Simulation summary

## CaPtP2 (space group P2/m)
r²SCAN results
reflectivity at 450 nm: 41 %
reflectivity at 550 nm: 41 %
reflectivity at 633 nm: 41 %
reflectivity at 650 nm: 41 %

## Sr4Rh2CuZn (space group P-6m2)
r2SCAN+rVV10 results
reflectivity at 450 nm: 45 %
reflectivity at 550 nm: 51 %
reflectivity at 633 nm: 46 %
reflectivity at 650 nm: 45 %

## MgGa (space group P4/mmm)
r²SCAN results
reflectivity at 450 nm: 76 %
reflectivity at 550 nm: 69 %
reflectivity at 633 nm: 76 %
reflectivity at 650 nm: 74 %

## BaIr2Si2 (space group I4/mmm)
r²SCAN results
reflectivity at 450 nm: 36 %
reflectivity at 550 nm: 40 %
reflectivity at 633 nm: 50 %
reflectivity at 650 nm: 51 %

## TiMn3Ga2C2 (space group P3m1)
r²SCAN results
reflectivity at 450 nm: 50 %
reflectivity at 550 nm: 54 %
reflectivity at 633 nm: 53 %
reflectivity at 650 nm: 53 %

## Ca3Pt2Ga4 (space group C2/m)
r²SCAN results
reflectivity at 450 nm: 54 %
reflectivity at 550 nm: 54 %
reflectivity at 633 nm: 54 %
reflectivity at 650 nm: 55 %

## LaNiPtSb2 (space group P4/nmm)
r²SCAN results
reflectivity at 450 nm: 45 %
reflectivity at 550 nm: 48 %
reflectivity at 633 nm: 52 %
reflectivity at 650 nm: 53 %

## CaPtAl9 (space group P6_3/mmc)
r²SCAN results
reflectivity at 450 nm: 70 %
reflectivity at 550 nm: 67 %
reflectivity at 633 nm: 67 %
reflectivity at 650 nm: 67 %

## PrIr4B4 (space group P4_2/n)
r²SCAN results
reflectivity at 450 nm: 45 %
reflectivity at 550 nm: 48 %
reflectivity at 633 nm: 48 %
reflectivity at 650 nm: 48 %

## ScPdAg2 (space group F-43m)
r²SCAN results
reflectivity at 450 nm: 42 %
reflectivity at 550 nm: 27 %
reflectivity at 633 nm: 33 %
reflectivity at 650 nm: 50 %

## SrZn3 (space group Pnma)
r²SCAN results
reflectivity at 450 nm: 61 %
reflectivity at 550 nm: 66 %
reflectivity at 633 nm: 69 %
reflectivity at 650 nm: 70 %

## V3C2 (space group R-3c)
r²SCAN results
reflectivity at 450 nm: 54 %
reflectivity at 550 nm: 57 %
reflectivity at 633 nm: 57 %
reflectivity at 650 nm: 57 %

## Ag (space group Im-3m)
r²SCAN results
reflectivity at 450 nm: 95 %
reflectivity at 550 nm: 97 %
reflectivity at 633 nm: 97 %
reflectivity at 650 nm: 97 %

## YVMnGe2 (space group I-4m2)
r²SCAN results
reflectivity at 450 nm: 44 %
reflectivity at 550 nm: 50 %
reflectivity at 633 nm: 47 %
reflectivity at 650 nm: 48 %

## BaRh5As2 (space group Immm)
r²SCAN results
reflectivity at 450 nm: 54 %
reflectivity at 550 nm: 56 %
reflectivity at 633 nm: 59 %
reflectivity at 650 nm: 59 %

## NbNi2Pd3 (space group Cmmm)
r²SCAN results
reflectivity at 450 nm: 64 %
reflectivity at 550 nm: 62 %
reflectivity at 633 nm: 60 %
reflectivity at 650 nm: 60 %